Calculated properties

1. wurtzite SiGe in P63mc: LDA lowest zone-centre optic mode frequency (negative when imaginary) 66.07 cm^-1
2. 3R-MoSe2 in R3m, +0.75% biaxial strain in the (0001) plane: GFN1-xTB (tight binding) (remark: doubtful: it relaxed to a cell whose proportions differ from the given one's by over 8%) lowest zone-centre optic mode frequency (negative when imaginary) 129.6 cm^-1
3. In4AuAlAs5P in Cm, No. 8: PET-OMat-S (machine-learned potential) lowest zone-centre optic mode frequency (negative when imaginary) 38.46 cm^-1
4. PdNi in Pmmn, #59: EAM (force field) lowest zone-centre optic mode frequency (negative when imaginary) 106.8 cm^-1
5. Ge$_{3}$Si$_{5}$ in Amm2, #38, (001)-plane biaxial strain: +1.5%: PBEsol lowest zone-centre optic mode frequency (negative when imaginary) 77.67 cm^-1
6. GaAl$_{3}$B$_{2}$P$_{6}$ in Cm, #8: PET-MAD-S 1.6 (machine-learned potential) lowest zone-centre optic mode frequency (negative when imaginary) 106.9 cm^-1
7. VC in P-6m2, +2% biaxial strain in the (0001) plane: MACE-MPA-0 (machine-learned potential) lowest zone-centre optic mode frequency (negative when imaginary) 439.0 cm^-1
8. wurtzite ZnO in P63mc, -0.75% uniaxial strain along [11-20]: PBE+D3 lowest zone-centre optic mode frequency (negative when imaginary) 110.6 cm^-1
9. Al$_{3}$PAsSb in P3m1, #156, shear strain of +0.75% between the [0001] and [11$\bar{2}$0] directions: PET-OMAD-S (machine-learned potential) lowest zone-centre optic mode frequency (negative when imaginary) 51.78 cm^-1
10. SiC2 in P-3m1, +0.5% biaxial strain in the (0001) plane: non-SCC DFTB (tight binding) lowest zone-centre optic mode frequency (negative when imaginary) 225.5 cm^-1
11. ThCN in C2/m, +2% biaxial strain in the (100) plane, other dimensions held: PBEsol lowest zone-centre optic mode frequency (negative when imaginary) 92.04 cm^-1, one-third of the trace of the high-frequency dielectric tensor 7.240, long-wavelength refractive index n$_{∞}$ averaged over polarisation directions 2.691
12. Li$_{4}$MoRu$_{3}$P$_{4}$ in Amm2, #38: MACE-MPA-0 (machine-learned potential) lowest zone-centre optic mode frequency (negative when imaginary) 69.39 cm^-1